Simulation summary

Formula & System & Method & Remark & Result \\
\hline
elementary step CH3CH2I* → CH2CH2I* + H* on Cl-covered Rh(111) with 6.0 preadsorbed Cl atoms per nm² & 1.01 nm² surface supercell & r2SCAN+rVV10//rev-vdW-DF2 & the same calculation in rev-vdW-DF2 missed its lab check on clean surfaces' barriers; any barrier to entering the layer is left out; the slab's lower magnetic state isn't used & apparent activation energy relative to the gas-phase reactant -0.08 eV \\
reaction Ru(CH2CHCHCH2)(PhEt)* → Ru(CH2CHCHCH2)* + PhEt* on Ru(0001) precovered with 7.5 CO per nm² & 1.59 nm² cell, PhEt: ethylbenzene & RPBE//rev-vdW-DF2 & - & apparent activation energy relative to the gas-phase reactant 3.60 eV; difference in gas-referenced transition-state energy between the covered and clean surfaces (covered − clean) 3.92 eV \\